Calculated properties

* amorphous In-Zn oxide (In:Zn = 1:1), O atom (neighbours In at 2.11 Å (which has 5 O), In at 2.12 Å (6 O), In at 2.15 Å (4 O); 2.46 Å from the defect) at interstitial H (charge -1; as H on metal; nearest metals In at 1.9 Å, In at 2.0 Å, In at 2.6 Å, In at 3.2 Å and In at 3.5 Å): r²SCAN (remark: not checked against measurements; a learned potential made the glass; usually not the lowest form at this charge; without the cell's charged background, about 0.2 eV higher per unit of positive charge; with the core hole its sign may differ) initial-state O 1s binding energy relative to the average for oxygen in the defect-free film -0.33 eV, initial-state O 1s core-level shift (CLS) from the same atom's binding energy in the pristine structure -0.84 eV
* AuAl2 (Fm-3m), S migration by the interstitial mechanism, at rest S takes a site of Au and pushes that atom out, under 1 bar of S2, as if the solution stayed dilute and no compound formed: r2SCAN + harmonic transition-state theory (remark: not checked against measurements; the lowest interstitial has a host atom off its site, which may take a high barrier to reach; in the undisturbed crystal it would dissolve less, bind to vacancies more strongly and perhaps move faster) log₁₀[Φ/(atoms m⁻¹ s⁻¹)] at 100 °C -7.0, log₁₀[Φ/(atoms m⁻¹ s⁻¹)] at 400 °C 4.4, log₁₀[Φ/(atoms m⁻¹ s⁻¹)] at 800 °C 9.9